Calculated properties

crystal, system, method, remark, "k_ion (Maxwellian electrons, k_BT = 2 eV) [m³/s]", "k_ion (Maxwellian electrons, k_BT = 3 eV) [m³/s]", "k_ion (Maxwellian electrons, k_BT = 5 eV) [m³/s]", "k_ion (Maxwellian electrons, k_BT = 10 eV) [m³/s]"
gaseous In(SiCl3)Cl2, name: dichloro(trichlorosilyl)indium, binary-encounter-Bethe (BEB) theory on Hartree-Fock orbitals with an ωB97M-V threshold, not checked against measurements, 2.9e-16, 3e-15, 2.3e-14, 1.3e-13
gaseous HfCl3(SMe), name: trichloro(methanethiolato)hafnium, binary-encounter-Bethe (BEB) theory on Hartree-Fock orbitals with an ωB97M-V threshold, not checked against measurements; Hartree-Fock's electronic state may differ from DFT's, 3.5e-16, 3.2e-15, 2.3e-14, 1.3e-13
gaseous SeI4, name: selenium tetraiodide, binary-encounter-Bethe (BEB) theory on Hartree-Fock orbitals with an ωB97M-V threshold, not checked against measurements, 1.7e-15, 1.1e-14, 5.6e-14, 2.3e-13
gaseous BaF, name: barium monofluoride, binary-encounter-Bethe (BEB) theory on Hartree-Fock orbitals with an ωB97M-V threshold, "not checked against measurements; too low, as an outer core shell is left out", 7.9e-15, 2.1e-14, 5.2e-14, 1.1e-13
gaseous RuS2, name: ruthenium disulfide, binary-encounter-Bethe (BEB) theory on Hartree-Fock orbitals with an ωB97M-V threshold, not checked against measurements; its ionization threshold is unsure; Hartree-Fock's electronic state may differ from DFT's; a ground state's spin is unsure, 5.1e-16, 3.7e-15, 2.1e-14, 9.4e-14
gaseous CHFCl, name: chlorofluoromethyl radical, binary-encounter-Bethe (BEB) theory on Hartree-Fock orbitals with an ωB97M-V threshold, not checked against measurements, 1.2e-16, 9.2e-16, 6.2e-15, 3.5e-14
gaseous CuCl(PMe3), name: chloro(trimethylphosphine)copper, binary-encounter-Bethe (BEB) theory on Hartree-Fock orbitals with an ωB97M-V threshold, not checked against measurements; its ionization threshold is unsure; Hartree-Fock's electronic state may differ from DFT's, 6e-16, 4e-15, 2.3e-14, 1.2e-13
gaseous ClCN, name: cyanogen chloride, binary-encounter-Bethe (BEB) theory on Hartree-Fock orbitals with an ωB97M-V threshold, not checked against measurements, 5.5e-17, 6.3e-16, 5.4e-15, 3.4e-14
gaseous Ir(acac)(CO), name: (acetylacetonato)(carbonyl)iridium, binary-encounter-Bethe (BEB) theory on Hartree-Fock orbitals with an ωB97M-V threshold, not checked against measurements; Hartree-Fock's electronic state may differ from DFT's, 9.2e-16, 5.6e-15, 3.1e-14, 1.5e-13
gaseous AlH2(vinyl), name: dihydrido(vinyl)aluminium, binary-encounter-Bethe (BEB) theory on Hartree-Fock orbitals with an ωB97M-V threshold, not checked against measurements, 2.3e-16, 2e-15, 1.3e-14, 6.6e-14
gaseous La(OH)3, name: trihydroxolanthanum, binary-encounter-Bethe (BEB) theory on Hartree-Fock orbitals with an ωB97M-V threshold, not checked against measurements; Hartree-Fock's electronic state may differ from DFT's, 1.8e-16, 1.7e-15, 1.2e-14, 6.5e-14
gaseous BMeF2, name: difluoro(methyl)borane, binary-encounter-Bethe (BEB) theory on Hartree-Fock orbitals with an ωB97M-V threshold, not checked against measurements, 2.3e-17, 3.4e-16, 3.6e-15, 2.7e-14
gaseous O2CH, name: the neutral radical of the formato ligand, binary-encounter-Bethe (BEB) theory on Hartree-Fock orbitals with an ωB97M-V threshold, not checked against measurements; its ionization threshold is unsure, 3e-17, 3.4e-16, 3e-15, 2e-14
gaseous WOBr3, name: tribromooxotungsten, binary-encounter-Bethe (BEB) theory on Hartree-Fock orbitals with an ωB97M-V threshold, not checked against measurements; Hartree-Fock's electronic state may differ from DFT's, 3.8e-16, 3.2e-15, 2.2e-14, 1.1e-13
gaseous HfFCl, name: chlorofluorohafnium, binary-encounter-Bethe (BEB) theory on Hartree-Fock orbitals with an ωB97M-V threshold, not checked against measurements; Hartree-Fock's electronic state may differ from DFT's, 5.9e-16, 3.3e-15, 1.6e-14, 7e-14
gaseous ZnEt(OMe), name: ethyl(methoxo)zinc, binary-encounter-Bethe (BEB) theory on Hartree-Fock orbitals with an ωB97M-V threshold, not checked against measurements, 2.8e-16, 2.3e-15, 1.5e-14, 8.2e-14
gaseous InEt(hmds), name: (bis(trimethylsilyl)amido)(ethyl)indium, binary-encounter-Bethe (BEB) theory on Hartree-Fock orbitals with an ωB97M-V threshold, not checked against measurements, 1.2e-15, 7.6e-15, 4.6e-14, 2.4e-13
gaseous GeCl3(NHtBu), name: (tert-butylamino)trichlorogermane, binary-encounter-Bethe (BEB) theory on Hartree-Fock orbitals with an ωB97M-V threshold, not checked against measurements, 3.3e-16, 3.3e-15, 2.6e-14, 1.5e-13
gaseous Ru(Me-amd)2, "name: bis(N,N'-dimethylacetamidinato)ruthenium", binary-encounter-Bethe (BEB) theory on Hartree-Fock orbitals with an ωB97M-V threshold, not checked against measurements; Hartree-Fock's electronic state may differ from DFT's, 1.8e-15, 9.9e-15, 5.1e-14, 2.4e-13
gaseous GaBr3(NCMe), name: (acetonitrile)tribromogallium, binary-encounter-Bethe (BEB) theory on Hartree-Fock orbitals with an ωB97M-V threshold, not checked against measurements, 6.4e-16, 5.2e-15, 3.2e-14, 1.6e-13
gaseous Y(tBu)Cl2, name: (tert-butyl)dichloroyttrium, binary-encounter-Bethe (BEB) theory on Hartree-Fock orbitals with an ωB97M-V threshold, not checked against measurements; Hartree-Fock's electronic state may differ from DFT's, 6.5e-16, 4.7e-15, 2.9e-14, 1.5e-13
gaseous GeHCl2, name: dichlorogermyl radical, binary-encounter-Bethe (BEB) theory on Hartree-Fock orbitals with an ωB97M-V threshold, not checked against measurements, 2.3e-16, 1.9e-15, 1.3e-14, 7e-14
gaseous NiCl2(NH3), name: amminedichloronickel, binary-encounter-Bethe (BEB) theory on Hartree-Fock orbitals with an ωB97M-V threshold, not checked against measurements; Hartree-Fock's electronic state may differ from DFT's, 2.4e-16, 2.2e-15, 1.5e-14, 8.1e-14
gaseous Si(NMe2)3, name: tris(dimethylamido)silicon, binary-encounter-Bethe (BEB) theory on Hartree-Fock orbitals with an ωB97M-V threshold, not checked against measurements, 1.4e-15, 7.2e-15, 3.8e-14, 1.8e-13
gaseous IrCp, name: (cyclopentadienyl)iridium, binary-encounter-Bethe (BEB) theory on Hartree-Fock orbitals with an ωB97M-V threshold, not checked against measurements; Hartree-Fock's electronic state may differ from DFT's, 1.4e-15, 7.4e-15, 3.4e-14, 1.4e-13
gaseous YI2(OH), name: hydroxodiiodoyttrium, binary-encounter-Bethe (BEB) theory on Hartree-Fock orbitals with an ωB97M-V threshold, not checked against measurements; Hartree-Fock's electronic state may differ from DFT's, 8.8e-16, 6.3e-15, 3.5e-14, 1.5e-13
gaseous Ru(O2CH), name: (formato)ruthenium, binary-encounter-Bethe (BEB) theory on Hartree-Fock orbitals with an ωB97M-V threshold, not checked against measurements; Hartree-Fock's electronic state may differ from DFT's, 3.8e-16, 2.6e-15, 1.5e-14, 7.4e-14
gaseous V(OH), name: hydroxovanadium, binary-encounter-Bethe (BEB) theory on Hartree-Fock orbitals with an ωB97M-V threshold, not checked against measurements; Hartree-Fock's electronic state may differ from DFT's, 8.7e-16, 3.9e-15, 1.5e-14, 5.5e-14
gaseous hmds, name: bis(trimethylsilyl)aminyl radical, binary-encounter-Bethe (BEB) theory on Hartree-Fock orbitals with an ωB97M-V threshold, not checked against measurements, 4e-16, 3.7e-15, 2.8e-14, 1.6e-13
gaseous Si(NCO)4, name: tetrakis(isocyanato)silane, binary-encounter-Bethe (BEB) theory on Hartree-Fock orbitals with an ωB97M-V threshold, not checked against measurements, 1.5e-16, 1.6e-15, 1.3e-14, 8.7e-14
gaseous CF3CO, name: trifluoroacetyl radical, binary-encounter-Bethe (BEB) theory on Hartree-Fock orbitals with an ωB97M-V threshold, not checked against measurements, 4.3e-17, 3.8e-16, 3.3e-15, 2.5e-14
gaseous HfCp2F, name: bis(cyclopentadienyl)fluorohafnium, binary-encounter-Bethe (BEB) theory on Hartree-Fock orbitals with an ωB97M-V threshold, not checked against measurements; Hartree-Fock's electronic state may differ from DFT's, 2e-15, 9.6e-15, 4.5e-14, 2e-13